Computed values

Compound; Symmetry; Theory; Result
rhombohedral indium hafnium selenide InHfSe2; R3m; r2SCAN+rVV10; "5s-projected local density of states at the Fermi level per eV per indium atom 0.087; 5p-projected local density of states at the Fermi level per eV per indium atom 0.57; 5d-projected local density of states at the Fermi level per eV per hafnium atom 0.76; 4p-projected local density of states at the Fermi level per eV per selenium atom 0.094"
K2MgZnF6; P4/mmm; r²SCAN; average volume per atom 12.9 Å3/atom
orthorhombic Mg-Au-Sn compound Mg6Au5Sn; Immm; r²SCAN; "elastic modulus c44 49.5 GPa; elastic modulus c55 12.7 GPa; elastic modulus c66 50.2 GPa"
monoclinic mercury plutonium bromide HgPu2Br6; C2/m; r2SCAN+rVV10; "shortest Pu–Br bond length 2.88 Å; shortest Hg–Br bond length 3.48 Å"